Calculated properties

compound & symmetry & method & remark & formation energy per atom [eV/atom] \\
\hline
Ba$_3$La$_4$O$_9$ & R3 & MACE-MPA-0 (machine-learned potential) & - & -3.20 \\
YClBr$_2$ & C2/m & PET-OMat-S+D3(BJ) (machine-learned potential) & - & -2.33 \\
TiHg & P4/mmm & PBEsol & - & -0.14 \\
Hf$_3$ZrC$_2$Sn$_2$ & P3m1 & r2SCAN & - & -0.88 \\
Sr$_4$MoWO$_8$ & Cmmm & MS2 & doubtful: it includes the strain energy of another functional's geometry & -2.63 \\
TaCuAg₂Te₄ & P-42m, no. 111 & r2SCAN & - & -0.31 \\
Ba$_3$SrSe$_3$Te & Immm & PET-OMAD-S (machine-learned potential) & - & -1.94 \\
Zr$_8$Se$_3$S & Imm2 & PBEsol & - & -0.98 \\
Pd$_{12}$AlCd$_3$ & Im$\bar{3}$m & PET-OMat-S (machine-learned potential) & - & -0.33 \\
La3V2N6 & I4/mmm & PBEsol & - & -1.44 \\
MoMnGaC & P$\bar{3}$m1 & r2SCAN+rVV10 & doubtful: it includes the strain energy of another functional's geometry & -0.20 \\
La$_2$Fe$_2$CSi$_2$ & C2/m & HSE06 & - & -0.24 \\